{"compound": "Ti2SnO6", "space_group": "C2/c", "method": "G0W0 from r2SCAN", "calculated difference between the direct and fundamental G0W0 band gaps without excitonic effects [eV]": 0.04}
{"compound": "Ti3Ta2Ir3O", "space_group": "P63/mcm", "method": "PBEsol", "total magnetic moment per atom [μ_B/atom]": 0.00}
{"compound": "Co32IrB31", "space_group": "Cm", "method": "r²SCAN", "shear modulus G [GPa]": 117, "modulus of elasticity in tension [GPa]": 310}
{"compound": "Cu5O5N", "space_group": "P-1", "method": "r2SCAN+U+rVV10", "ΔH_f [eV/atom]": -0.65}
{"compound": "Hf₁₆O₃₁Te", "space_group": "P1", "method": "r²SCAN", "total magnetic moment per atom [μ_B/atom]": 0.00}
{"compound": "Ca₇Ag₁₆PdTe₁₆", "space_group": "C2/m", "method": "HSEsol", "calculated band gap [eV]": 0.52}
{"compound": "BaSrPdTiO₆", "space_group": "F4̄3m", "method": "r²SCAN", "calculated E_g (direct) [eV]": 0.98}
{"compound": "MgCr₂O₄", "space_group": "Fd3̄m", "system": "(100)-oriented surface", "method": "PET-MAD", "machine learning force field (MLFF) energy of nondissociative CO₂ adsorption at MLFF-relaxed geometries [eV]": -0.51}
{"compound": "Y₆Sc₁₃Pt₄₅", "space_group": "R3m", "method": "r²SCAN", "remark": "the magnetic order is undecided", "maximum local moment m_max [Bohr magnetons]": 0.09, "magnetization [T]": 0.01, "Fermi-level spin polarization magnitude [%]": 4}
{"compound": "Ag₂HgSnS₄", "space_group": "I4̄", "method": "r2SCAN+rVV10", "bulk modulus B [GPa]": 59}
{"compound": "CeTh₃O₈", "space_group": "Pm3̄m", "method": "r²SCAN", "bulk modulus B [GPa]": 197}
{"compound": "Mg₄VO₅", "space_group": "R3̄m", "system": "neutral magnesium-site vacancy", "method": "r²SCAN", "change in total cell magnetization due to one vacancy [Bohr magnetons]": 0.15}